First-principles data

Task: estimate the RPBE on r2SCAN geometries result for Zn solute in ditantalum nitride (P-31m) (chemical-potential range limited by precipitation of the pure elements or by vacancies forming spontaneously, without other compounds as competing phases) (remark: the same calculation in r2SCAN missed its lab check).
Answer: equilibrium activation energy for diffusion by the Ta vacancy mechanism, relative to its most stable site (Ta-rich limit) 5.42 eV and equilibrium activation energy Q for diffusion via Ta vacancies in the N-rich limit, measured from its lowest-energy site 4.25 eV